First-principles data

Calculations on an O atom (bonded to 1 In and 3 Zn; 3.03 Å from the defect) at interstitial H (charge -1; as H on metal; nearest metals Zn at 1.7 Å, Zn at 1.7 Å, Zn at 2.6 Å, In at 2.6 Å and In at 3.3 Å) in amorphous In-Zn oxide (In:Zn = 1:5) with LAK on r2SCAN geometries (remark: such values missed their lab check; a learned potential made the glass; usually not the lowest form at this charge) yield a quadrupole coupling C_Q of ¹⁷O of 1.64 MHz.
With r2SCAN+rVV10, we obtain for C [P6_3/mmc] (graphite-type structure, (10-10)[-12-10] shear, all other stress components relaxed) (remark: this method missed its lab check; in r2SCAN+rVV10 an instability sets in before the peak) an ideal shear strength (first peak of the true stress) of 113.5 GPa and a ratio of the ideal strength to the shear modulus of 0.247.
With r2SCAN molecular dynamics, we obtain for the recoil ejection of HfF3 from the surface of fluorinated monoclinic HfO2(001), with 7.6 bridging F per nm², then modified (added HF: 0.9 per nm²) (single trajectory, E_recoil = 11.89 eV, HfF3 with its bridging ligands kicked collectively along the outward normal, 4 Hf–O + 2 F–Hf bonds to the surface, Hf depth 1.74 Å below the top atom, cell area 1.06 nm², 0 K, leaving fragment = kicked atoms + ligands still attached − any lost) (remark: may be off, as the trajectory didn't conserve energy well) a force pulling the departing fragment back (at 218.21 fs) of 1.15 eV/Å, a force pulling the departing fragment back (at 300.71 fs) of 0.68 eV/Å and a force pulling the departing fragment back (at 419.23 fs) of -1.12 eV/Å.
Calculations on an H atom (neighbours Zn at 1.64 Å (which has 3 O), In at 1.85 Å (5 O); nearest O at 2.36 and 2.66 Å) at an O vacancy with one H 4.0 Å away (charge -1; as H on metal; the missing O was bonded to 2 In and 2 Zn; the metals nearest to the vacant site are Ga at 1.6 Å, In at 1.6 Å, Zn at 2.1 Å, Ga at 3.2 Å and Zn at 3.4 Å) in amorphous 3:1:1 indium-gallium-zinc oxide with DFT-r2SCAN (remark: such values missed their lab check, which had only other elements; a learned potential made the glass; it may ionize in a larger cell; metals trap two of the electrons, and in HSE06 such forms are almost never as stable as charge +1) yield a quadrupole coupling C_Q of ²H of 0.089 MHz and a field-gradient asymmetry η of 0.03.
Calculations on Li on Al's site in alpha-Al2O3 [R-3c] (net spin 1 μB at charge -1 and 0 μB at charge -2) with HSE06 + one-dimensional multiphonon theory (remark: the carrier changes its orbital on the way; from an extrapolated curve; near or past the s-wave limit, so it only shows fast capture; such values missed their lab check badly, and real capture can be far faster) yield a direct multiphonon capture cross-section at 300 K (hole capture at charge -2) of 1.8e-13 cm², a direct multiphonon capture cross-section at 150 K (hole capture at charge -2) of 3.4e-13 cm², a direct multiphonon capture cross-section at 450 K (hole capture at charge -2) of 1.2e-13 cm², a direct multiphonon capture coefficient at 300 K (hole capture at charge -2) of 1.4e-06 cm³/s and an activation energy of the capture cross-section near 300 K (hole capture at charge -2) of -0.02 eV.
With r2SCAN ΔSCF on HSE06 geometries, we obtain for an added N atom (bonded to 2 H at 1.00 to 1.01 Å and 1 Si at 1.71 Å; 0.3 Å into the amorphous SiO2 from the Si/SiO2 interface at the channel's upper face) at a Si dangling bond (backed by two Si and one O) with added NH2 (charge 0; 0.2 Å into the amorphous SiO2 from the Si/SiO2 interface at the channel's upper face) in a stack of HfO2/SiO2/Si(001) (remark: atoms' shifts narrowly missed their lab check; one small model of the interface) a core-level N 1s binding energy (from the valence band maximum of Si, calibrated to one measured line) of 397.74 eV.
Calculations on Cl substituting for Al at the coincidence interface of NiAl(110) with two sheets of graphene (one solute atom per 1.04 nm², matched at 9:20 surface cells, rotated by 30°, graphene strained by 0.8% and -1.2%) with rev-vdW-DF2 (remark: not checked against measurements; an idealized interface, with no sites tried inside the graphene; the solute relaxes over 1 Å off that site) yield a segregation energy from a substitutional site in bulk NiAl (negative if bound) (most stable site) of -2.86 eV.
Calculations on lanthanum replacing zirconium next to nitrogen replacing oxygen (La_Zr–N_O) in monoclinic ZrO2 (charge +3, spin 1/2, on the O site with 3 Zr at a mean 2.09 Å, about C1 symmetry, nucleus: N with 2 O at 1.34 to 1.36 Å, 2 Zr at 2.54 to 2.58 Å and 1 La at 3.00 Å, part of the defect and with the most spin) with r2SCAN on HSE06 geometries (remark: in a test radical the isotropic part was over 25% off the all-electron value) yield an isotropic ¹⁴N hyperfine coupling a of 58.8 MHz and an axial ¹⁴N hyperfine coupling b (A∥ = a + 2b) of 40.8 MHz.
Calculations on wurtzite ZnO with 25% Cd on the cation sublattice ((0001) film, -1% biaxial strain, Zn36Cd12O48 SQS cell, homogeneous polarization switching via the h-BN-like structure) with DFT-PBEsol (remark: the same calculation in r2SCAN+rVV10 missed its lab check; real films switch at far lower fields) yield an intrinsic coercive field from the path's steepest slope (forward) of 37.6 MV/cm and an intrinsic coercive field from the path's steepest slope (backward) of 36.2 MV/cm.
Calculations on NH3-covered Ir(100) (A = 1.19 nm²) with r2SCAN+rVV10//rev-vdW-DF2 yield a mean adsorption energy per adsorbate (negative if bound) (0.8 per nm²) of -1.55 eV, a mean adsorption energy per adsorbate (negative if bound) (3.4 per nm²) of -1.32 eV, a mean adsorption energy per adsorbate (negative if bound) (5.0 per nm²) of -1.09 eV and a mean adsorption energy per adsorbate (negative if bound) (6.7 per nm²) of -0.88 eV.
With r2SCAN on HSE06 geometries, we obtain for germanium replacing aluminum next to the aluminum vacancy (Ge_Al–V_Al) in wurtzite AlN (charge 0, spin 1, about C1 symmetry, nucleus: N with 3 Al at 1.87 to 1.88 Å, with the most spin) a quadrupole coupling eQVzz/h of ¹⁴N of 5.02 MHz and a net spin on the atom (in its Voronoi cell) of 0.763 electrons.
Calculations on the band of the antisymmetric deformation of CH3 bonded to three Mo (2 modes per cell) at the reacting site after the step AlMe3 → AlMe2* + Me* on adsorbate-free Mo(110) (simulation cell of 1.1 nm²) with r2SCAN+rVV10 (remark: not checked against measurements; the product may have lower forms) yield an infrared intensity (per cell, field normal to the surface) of 1.5 km/mol.
With DFT-r2SCAN, we obtain for an O atom (bonded to 2 In and 1 Ga; 2.34 Å from the defect) at an O vacancy (charge +2; the missing O was bonded to 2 In and 1 Ga; nearest metals In at 2.1 Å, Ga at 2.2 Å, In at 2.5 Å, In at 2.9 Å and In at 3.1 Å) in amorphous indium gallium oxide with an atomic In:Ga ratio of 1:2 (remark: not checked against measurements; a learned potential made the glass; includes a lasting rearrangement of the glass; without the cell's charged background, about 0.2 eV higher per unit of positive charge; with the core hole its sign may differ) an initial-state O 1s binding-energy shift (relative to its element's mean in the defect-free film) of -0.38 eV and an initial-state O 1s binding-energy shift (relative to the same atom without the defect) of 0.52 eV.
Calculations on the reaction RuCl2(CO)3* → RuCl(CO)3* + Cl* on Ru(0001) precovered with 3.9 CH3 per nm² (1.02 nm² cell) with harmonic transition-state theory on r2SCAN+rVV10//rev-vdW-DF2 (remark: the same calculation in rev-vdW-DF2 missed its lab check on clean surfaces' barriers; may be too fast, as any rise to the separated fragments isn't counted) yield a log10 of the reaction probability per collision from the gas (300 °C, if the layer doesn't block it) of 0.0.
With r2SCAN+rVV10, we obtain for Ru(EtCp)2/Ti(0001) (clean surface) (molecular adsorption, coverage 0.84 nm⁻²) (remark: partly dissociated, with a bond stretched by over 18%; may include a change of the slab's magnetic state; the slab's magnetism is unchecked; the slab's magnetism is probably much exaggerated; at best metastable, as a reacted form is lower in r2SCAN+rVV10; some Bader basins are ill defined) a net Bader charge on the adsorbate of -4.52 e.
With rev-vdW-DF2, we obtain for Rh(C2H4)2(acac) adsorbed on Rh(111) precovered with 15.9 Zn per nm² (1.57 nm² cell, acac: acetylacetonate) (remark: this method missed its lab check on clean surfaces; it may split as it lands; it binds differently on the clean surface) a change in adsorption energy from the clean surface (positive if weaker) of 1.67 eV.
With DFT-PBEsol, we obtain for polar orthorhombic (Pca21) ZrO2 with Ce on 12.5% of the cation sites (clamped to the polar phase's (111) plane at 0% biaxial strain, in its own lowest orientation, one quasi-random Zr28Ce4O64 cell) (remark: not checked against measurements) an energy relative to the polar Pca21 film of 0.0 meV per formula unit.
With DFT-r2SCAN, we obtain for a Ga atom (bonded to 4 O; 2.90 Å from the defect) at interstitial H (charge -1; as a hydroxyl; nearest metals Ga at 2.4 Å, Ga at 2.4 Å, In at 2.8 Å, Ga at 2.9 Å and Ga at 3.0 Å) in amorphous 1:2:1 indium-gallium-zinc oxide (remark: not checked against measurements; a learned potential made the glass; it may ionize in a larger cell; metals trap two of the electrons, and in HSE06 such forms are almost never as stable as charge +1; includes a lasting rearrangement of the glass; without the cell's charged background, about 0.2 eV higher per unit of positive charge; with the core hole its sign may differ) an initial-state Ga 1s binding-energy shift (relative to its element's mean in the defect-free film) of -0.12 eV and an initial-state Ga 1s binding-energy shift (relative to the same atom without the defect) of 0.11 eV.
Calculations on a Ga atom (bonded to 4 O; 3.68 Å from the defect) at an O vacancy (charge +2; the missing O was bonded to 1 In, 1 Ga and 2 Zn; nearest metals Zn at 2.2 Å, Ga at 2.3 Å, Zn at 2.4 Å, In at 2.6 Å and Zn at 3.4 Å) in amorphous 2:1:3 indium-gallium-zinc oxide with DFT-r2SCAN (remark: not checked against measurements; a learned potential made the glass; without the cell's charged background, about 0.2 eV higher per unit of positive charge; with the core hole its sign may differ) yield an initial-state Ga 1s binding-energy shift (relative to its element's mean in the defect-free film) of 0.15 eV and an initial-state Ga 1s binding-energy shift (relative to the same atom without the defect) of 0.47 eV.
With r2SCAN on r2SCAN+rVV10 geometries, we obtain for one CH4 molecule in TiSi2O6 with an amorphous structure (at one cell's bottleneck, in a ring of 3 Ti, 4 Si and 7 O atoms, centred 2.17 Å from the nearest atom of the undisturbed glass, closest contact H to O 2.09 Å) (remark: not checked against measurements; a learned potential made the glass; counted from a lower form of the glass) a barrier to diffusion (highest point of the easiest path through the glass, relative to the lowest site) of 1.87 eV.
Calculations on the aqueous-phase reaction in which H2O2 oxidizes the Ge-H bond of a Ge(SiH3)(OH)2-H cluster used to model SiGe (with 3 extra water molecules treated explicitly, 1 mol L⁻¹ etchant, oxidation via a multistep mechanism) with r2SCAN-D4/SMD//B3LYP-D4 (remark: this method missed its lab check) yield a Gibbs energy of the reactant complex relative to the separated reactants (25 °C) of 10.8 kJ/mol, a Gibbs energy of the intermediate relative to the separated reactants (adduct, 25 °C) of 65.0 kJ/mol, a Gibbs energy of the second transition state relative to the separated reactants (H-O forms, Ge-H breaks and O-O breaks, 25 °C) of 102.8 kJ/mol and a Gibbs energy of the product complex relative to the separated reactants (25 °C) of -369.1 kJ/mol.
Calculations on niobium replacing aluminum (Nb_Al) in ordered Ga0.75Al0.25P [P-43m] (alloy with ordered site occupancies) with G₀W₀@r2SCAN + r2SCAN relaxation energies (remark: less sure for a partly filled d or f shell; a charge may not be stable; not converged with the cell's size; not checked against measurements) yield a transition level above valence band (+2/+1) of 0.41 eV.
With HISS, we obtain for platinum replacing magnesium (Pt_Mg) in MgO [Fm-3m] (spin-polarized, total moment 2 μB at charge state 0 and 1 μB at charge state -1) (remark: such barriers missed their lab check, and real ones can be far lower) a Marcus capture barrier (electron capture at charge 0) of 0.07 eV and a Marcus capture barrier (hole capture at charge -1) of 2.49 eV.
Calculations on perovskite CaTiO3 with 1 Mg for Ti and 2 Nb for Ti in 8 formula units (lowest arrangement found, stress-free, space group P1, pseudocubic axes a ≤ b ≤ c) with r2SCAN+rVV10 (remark: not checked against measurements; includes local shifts around the defects) yield a mean polar displacement of Ti along a of 0.021 Å, a mean polar displacement of Ti along b of 0.009 Å and a mean polar displacement of Ti along c of 0.045 Å.